Simulation summary

With r2SCAN+rVV10, we obtain for Fm-3m Ni(111) on P21/m MoTe2(001) a work of separation of 1.49 J/m², a shortest distance across of 2.46 Å and a contact potential of 0.35 eV.